A neutral vacancy on the C sublattice in Nb4GeC2Sb [P-6m2, hexagonal] (calculated in a cell of 32 atoms) was studied in DFT-r2SCAN, where its mean radial displacement of the defect's first coordination shell (positive outward) equals -0.004 angstrom and its maximum host-atom displacement Δr_max equals 0.051 angstrom.
Neutral antisite Ca on the Ba sublattice in BaCaN4 (barium calcium nitride) [C2, monoclinic] (calculated in a cell of 24 atoms) was studied in DFT-r2SCAN, where its mean radial displacement of the defect's first coordination shell (positive outward) equals -0.162 angstrom and its maximum host-atom displacement Δr_max equals 0.278 angstrom.
Neutral antisite Ni on the Pd sublattice (next to 4 Au, 4 In and 3 Pd) in PdNiAuIn2 intermetallic [P3m1, trigonal] (calculated in a cell of 30 atoms) was studied in DFT-r2SCAN, where its mean radial displacement of the defect's first coordination shell (positive outward) equals -0.052 angstrom and its maximum host-atom displacement Δr_max equals 0.096 angstrom.
Within DFT-r2SCAN, a neutral Ta vacancy (site 1 of 3) in TiTa3Nb2C3 [P3m1] (36-atom cell) is found to have a mean radial displacement of the defect's first coordination shell (positive outward) of 0.074 angstrom and a maximum host-atom displacement Δr_max of 0.093 angstrom.
A neutral vacancy on the Br sublattice in BaCa2Br6 (barium calcium bromide) [P-31m, trigonal] (calculated in a cell of 27 atoms) was studied in DFT-HSE06, where its mean radial displacement of the defect's first coordination shell (positive outward) equals -0.131 angstrom and its maximum host-atom displacement Δr_max equals 0.231 angstrom.
A neutral vacancy on the vanadium sublattice (site 1 of 3) in KV5S8 (potassium vanadium sulfide) [C2/m, monoclinic] (calculated in a cell of 28 atoms) was studied in DFT-PBEsol, where its mean radial displacement of the defect's first coordination shell (positive outward) equals -0.046 angstrom and its maximum host-atom displacement Δr_max equals 0.084 angstrom.
A neutral vacancy on the F sublattice (3-fold site) in Cs2SbOF5 [I4mm, tetragonal] (calculated in a cell of 36 atoms) was studied in DFT-r2SCAN, where its mean radial displacement of the defect's first coordination shell (positive outward) equals -0.191 angstrom and its maximum host-atom displacement Δr_max equals 0.192 angstrom.
A neutral vacancy on the Cr sublattice in VCrPd6 intermetallic [P4/mmm, tetragonal] (calculated in a cell of 32 atoms) was studied in DFT-PBEsol, where its mean radial displacement of the defect's first coordination shell (positive outward) equals 0.004 angstrom and its maximum host-atom displacement Δr_max equals 0.038 angstrom.